At the r2SCAN level, magnesium-site lead (Pb$_{\mathrm{Mg}}$) in MgO (magnesium oxide) (charge +2) (remark: such values missed their lab check, which had only other elements; the frozen core may make Mg's shifts 10 to 20% too large) shows an initial-state Mg 2p binding-energy shift from the perfect crystal (mean over 9 atoms 3.1 Å from the defect's centre) of 0.92 eV.